Co1 Mn15 in Cmmm, at the lattice parameters of V15Co by DFT (PBEsol) (remark: doubtful) -> near-Fermi-level density of states (DOS, window half-width ≈ 0.4 eV) 1.427 states/eV per atom, spin polarisation near the Fermi level 17.85 %, maximum atom-resolved spin moment 2.704 Bohr magnetons
Pb3 Si13 in R3m by vdW-DF -> near-Fermi-level density of states (DOS, window half-width ≈ 0.4 eV) 0.135 states/eV per atom